crystal	symmetry	case	functional	remark	result
Hg3ZnTe4	I-42m	(100) surface, 9.6 Å film	HSE06	-	ionization potential 5.7 eV
(112̄0)-oriented rhombohedral SnIn₂Au₂Pd₃ surface	R3m	film 8.8 angstroms in thickness	r2SCAN	-	electron work function 4.5 eV
tetragonal FeRuY₂Si₂	P4̄m2	Ge-for-Si substitution, 1 of 8 replaced	HSE06	-	substitutional energy 0.4 eV
CuAu-type IrNb	-	Bi-for-Ir substitution, 1 of 16 replaced	optB88-vdW	-	DOS within ~0.4 eV of E_F 0.747 states/eV per atom
ZnPbSi	F-43m	-	rSCAN	-	calculated VBM–CBM gap 0.0 eV
tetragonal SnMnAg₂S₄	I4̄2m	Pb-for-Sn substitution, 1 of 4 replaced	PBEsol+DMFT	-	largest lasting magnetic moment of any d shell in the paramagnetic regime 4.404 Bohr magnetons; maximum instantaneous local moment of a d shell 4.458 Bohr magnetons
rhombohedral Ni₃C	R3̄c	-	r2SCAN+rVV10	-	DOS within ~0.4 eV of E_F 0.574 states/eV per atom
Ga2AlB2As5	Cm	Ge substituting for B (site 1 of 2), 1 in 12	PET-OMat-S+D3(BJ) (machine-learned potential)	-	substitutional energy -0.1 eV
rhombohedral CoLa	R3̄m	Au-for-Co substitution, 1 of 14 replaced	PBEsol	-	DOS within ~0.4 eV of E_F 1.463 states/eV per atom
orthorhombic NiSrBaH₄	Cmcm	-	PBEsol	-	mixing energy relative to Sr₂NiH₄ and Ba₂NiH₄ in the I4/mmm structure 6.859 meV atom⁻¹
monoclinic IrSbAs	P2₁/c	-	PBEsol	-	cell volume per atom 20 Å^3/atom
trigonal ordered Ge₀.₇₅Si₀.₂₅	P3	-	HSE06	-	calculated largest energy gap near the Fermi level 0.741 eV; calculated gap between the highest occupied and lowest unoccupied levels 0.741 eV
(110)-oriented tetragonal ordered MgZr₀.₅Ti₀.₅ surface	P4mm	film 10.5 angstroms in thickness	SCAN+rVV10	-	electron work function 3.6 eV
Ti3Co2Cu	P4/mmm	(110) surface, 8.3 Å film	optB86b-vdW	doubtful	electron work function 4.1 eV
Hf3ZrS7Se	P3m1	neutral S vacancy (site 4 of 7), 36-atom cell, from the pure elements	SevenNet-0+D3(BJ) (machine-learned potential)	-	ΔE_f 3.4 eV
monoclinic NiHf₄Ge₄	C2/m	-	r2SCAN+rVV10+SOC	-	DOS within ~0.4 eV of E_F 0.426 states/eV per atom